| Compound | Symmetry | System | Functional | Remark | Defect formation enthalpy ΔH<sub>f</sub> [eV] |
|---|---|---|---|---|---|
| HfIr<sub>9</sub>Sc<sub>2</sub> | P4/mmm, #123 | neutral interstitial nitrogen (N<sub>i</sub>), 24-atom simulation cell, with respect to the elemental phases | TM | doubtful: it includes the strain energy of another functional's geometry | 0.83 |
| In7GaSe7S | Pm | neutral In vacancy (site 2 of 7), 32-atom cell, from the pure elements | SCAN+rVV10 | doubtful: it includes the strain energy of another functional's geometry | 2.84 |
| Al<sub>3</sub>O<sub>7</sub>P | R3m, #160 | neutral oxygen vacancy (V<sub>O</sub>) (2-fold site), 33-atom simulation cell, with respect to the elemental phases | MS-B86bl | - | 4.43 |
| Ni<sub>4</sub>Pd<sub>4</sub>Pt | I4/mmm, #139 | neutral nickel vacancy (V<sub>Ni</sub>), 27-atom simulation cell, with respect to the elemental phases | PBEsol | - | 1.35 |
| HfS<sub>2</sub>TaTe<sub>2</sub> | P3m1, #156 | neutral sulfur vacancy (V<sub>S</sub>) (next to 3 Ta), 24-atom simulation cell, with respect to the elemental phases | PET-MAD-S 1.6 (machine-learned potential) | doubtful: it includes the strain energy of another functional's geometry | 3.06 |
| LaAg4Sn | F-43m | neutral Sn vacancy, 24-atom cell, from the pure elements | AM05 | doubtful: it includes the strain energy of another functional's geometry | 1.32 |
| CaCuS<sub>2</sub>ScTe | Cmcm, #63 | neutral tellurium-on-copper antisite defect (Te<sub>Cu</sub>), 36-atom simulation cell, with respect to the elemental phases | r2SCAN+SOC | doubtful: it includes the strain energy of another functional's geometry | 3.95 |
| In<sub>3</sub>Mg<sub>5</sub>Sr<sub>2</sub> | P-4m2, #115 | neutral indium-on-magnesium antisite defect (In<sub>Mg</sub>) (site 1 of 4), 30-atom simulation cell, with respect to the elemental phases | PBEsol | - | -0.65 |
| Ag<sub>2</sub>Co<sub>3</sub>Cu<sub>3</sub> | Cm, #8 | neutral cobalt vacancy (V<sub>Co</sub>) (next to 2 Ag, 4 Co and 6 Cu), 24-atom simulation cell, with respect to the elemental phases | HSE06 | doubtful: it includes the strain energy of another functional's geometry | 0.05 |
| La2AuGa7 | P-4m2 | neutral C interstitial, 30-atom cell, from the pure elements | r2SCAN | - | 2.43 |
| CCrHfN | P3m1, #156 | neutral chromium vacancy (V<sub>Cr</sub>) (site 3 of 3), 48-atom simulation cell, with respect to the elemental phases | r2SCAN | - | 4.19 |
| La<sub>2</sub>S<sub>2</sub>ScTe<sub>2</sub> | I4/mmm, #139 | neutral tellurium-on-sulfur antisite defect (Te<sub>S</sub>), 35-atom simulation cell, with respect to the elemental phases | PBEsol | - | 2.62 |
| RhZn<sub>15</sub> | P312, #149 | neutral zinc vacancy (V<sub>Zn</sub>) (site 1 of 5), Rh-rich limit, 48-atom supercell | PET-MAD-S 1.6 (machine-learned potential) | - | 0.07 |
| YRhPtSi2 | I-4m2 | neutral Si vacancy, 25-atom cell, from the pure elements | HSE06 | doubtful: it includes the strain energy of another functional's geometry | 2.48 |
| Al<sub>2</sub>CuPt<sub>2</sub>Ru | P-4m2, #115 | neutral aluminum vacancy (V<sub>Al</sub>) (site 2 of 2), 24-atom simulation cell, with respect to the elemental phases | PBEsol | - | 3.51 |
| Rb2KNbO4 | I-42m | neutral Rb-on-K antisite, 32-atom cell, from the pure elements | r2SCAN | - | 0.05 |